Simulation summary

Within HSE, a (110)-cut slab of TaNbCrRu (about 11 Å thick, with V for the outermost Cr) is found to have a DOS within ~0.2 eV of EF of 0.463 states/eV per atom, a spin polarisation near the Fermi level of -11.73 % and a maximum site-projected spin moment of 2.088 Bohr magnetons.

Within MS1, a neutral palladium-on-antimony antisite defect (Pd_Sb) in cubic Pd3Sb2S2 (space group I213) (28-atom cell) (remark: doubtful: the cells may differ in a second way, such as a distortion that only some of them made, so their differences needn't come from the stated change) is found to have a DOS within ~0.4 eV of EF of 0.322 states/eV per atom.

Within r²SCAN, a neutral copper-on-zinc antisite defect (Cu_Zn) in hexagonal Sr2CuZn2Sb3 (space group P63/mmc) (48-atom cell) is found to have a theoretical energy of the lowest unoccupied state relative to the highest occupied state of 0.000 eV.

Within GGA-PBEsol, arsenic substituting for germanium (As_Ge) (site 2 of 3) in tetragonal Ca2ZrPt3Ge4 (space group P-4m2) (12.5% As) is found to have a DOS within ~0.4 eV of EF of 0.436 states/eV per atom.

Within HISS, the (11-20) surface of SrHOI (space group P63mc) (8.4 Å film) is found to have a theoretical E_gap of 5.13 eV.

Within SCAN+rVV10, a neutral vacant sulfur site (Va_S) (next to 1 Nb and 2 Ta) in orthorhombic Ta2NbMoS8 (space group Pmm2) (24-atom cell, from the pure elements) (remark: doubtful: it includes the strain energy of another functional's geometry) is found to have an E_form of 2.60 eV.

Within BEEF-vdW, cubic Ca2Rh6B (space group Fm-3m) is found to have a DOS within ~0.2 eV of EF of 0.710 states/eV per atom.

Within HSE, the (11-20) surface of CsRbAuCl (space group R3m) (14.4 Å film) is found to have a surface energy per unit area of 0.17 J/m^2.